Calculated properties

Q: What does r2SCAN give for LaNiGe3 (Cmmm)?
A: The lightness in the CIE L*a*b* color space is 77, the a* value is 0.00, the yellowness (b*) is 8 and the CIELAB chroma is 8.

Task: estimate the r2SCAN result for Sc<sub>4</sub>PdPt<sub>2</sub>Ag (R-3m).
Answer: real part of the dielectric function at 633 nm -4.0 and imaginary relative permittivity (2nk) at 633 nm 6.8

Task: estimate the r2SCAN result for TaNbRhCu (Pmmm).
Answer: mean atomic volume 15.2 Å³ per atom

Task: estimate the r2SCAN result for SrLa<sub>2</sub>Si<sub>2</sub> (P4/mbm).
Answer: compression modulus 53 GPa

Q: What does HSE06 give for Ca<sub>12</sub>Be<sub>17</sub>O<sub>29</sub> (F-43m)?
A: The calculated E<sub>g</sub>^dir is 5.05 eV and the bandgap calculated with spin–orbit coupling (SOC) is 5.05 eV.

Task: estimate the r2SCAN result for Ag<sub>2</sub>BiF<sub>6</sub> (C2/m).
Answer: spontaneous magnetization 0.078 T

Task: estimate the r2SCAN result for La<sub>2</sub>MnPt<sub>4</sub>Sn<sub>3</sub> (P-4m2).
Answer: lanthanum 5d density of states at the Fermi energy per eV per lanthanum atom 0.74, lanthanum 4f density of states at the Fermi energy per eV per lanthanum atom 0.080, manganese 3d density of states at the Fermi energy per eV per manganese atom 0.28, platinum 5d density of states at the Fermi energy per eV per platinum atom 0.25, tin 5s density of states at the Fermi energy per eV per tin atom 0.033 and tin 5p density of states at the Fermi energy per eV per tin atom 0.40

Task: estimate the r2SCAN+rVV10 result for Cs4CaCd3Cl12 (Im-3m).
Answer: m*<sub>DOS</sub> (electrons) 0.37 m0, effective density of states at the conduction band edge at 300 K 5.8e+18 per cm³, energy separation to the next conduction band 2.61 eV, effective hole mass 0.99 m0, effective hole mass for density of states calculations 0.91 m0 and 300 K effective density of valence-band states N<sub>V</sub> 2.2e+19 per cm³

Q: What does r2SCAN give for TmWC<sub>2</sub> (Pnma)?
A: The density of states at the Fermi energy including spin-orbit interaction is 0.29 per eV per atom.

Q: What does r2SCAN give for Cs<sub>3</sub>RbTl<sub>2</sub>F<sub>6</sub> (C2/m)?
A: The b-axis hole effective mass is 2.5 m0 and the hole effective mass along [001] is 8.9 m0.

Q: What does r2SCAN give for CoNiPd (C2/m)?
A: The modulus of rigidity is 79.7 GPa, the Young's modulus is 211 GPa, the Poisson's ratio (μ) is 0.33, the theoretical density is 10.2 g/cm3, the K is 201 GPa and the A<sub>U</sub> is 1.3.

Task: estimate the r2SCAN result for TbNiB4 (I4/mmm).
Answer: average partial charge on terbium by Bader partitioning 1.77 e, average partial charge on nickel by Bader partitioning -0.10 e and average partial charge on boron by Bader partitioning -0.42 e